ilmenite-type zinc metasilicate was studied in HSE06+BSE, where its BSE refractive index at 589 nm equals 1.914. As measured, ZnSiO3 (amorphous) has a refractive index of 1.65 (at 589 nm).
Within PBEsol, SnSi6C in Pm (-0.75% (100) biaxial strain) (remark: without LO-TO splitting) is found to have a highest-frequency Γ mode without LO–TO splitting of 737 cm^-1.
Within PBEsol, Cd5SSeTe3 in R3m (uniaxially strained by -0.8% along [0001]) (remark: without LO-TO splitting) is found to have a highest-frequency Γ mode without LO–TO splitting of 270 cm^-1.
Co8Al3C in P422 was studied in PBEsol, where its net magnetization equals 0.68 μB/atom.
Within HSE06+D3(BJ), WSTe in R3m (-1% biaxial strain in the (0001) plane) is found to have a calculated smallest direct gap of 2.065 eV.
Within HSE06, GeSSe in I212121 is found to have a cell volume per atom of 26.6 A^3/atom.
K2RbErI6 in R3 was studied in PBEsol, where its softest optical mode frequency at q = 0 (negative if unstable) equals 24.04 cm^-1.
MgYAu2Cd2 in P-3m1 was studied in HSE06, where its cell volume per atom equals 21.4 A^3/atom.
TiCu4Al3 in P4/mmm was studied in r2SCAN, where its calculated band-gap energy equals 0.00 eV.
SrPb2SnO in P4/mmm was studied in PBEsol, where its ΔE_f equals -0.83 eV per atom.
MgCd2SSe2 in P3m1 was studied in BLYP, where its cell volume per atom equals 23.1 A^3/atom.
La2ScAg3 in P4/mmm was studied in PBEsol, where its cell volume per atom equals 23.7 A^3/atom.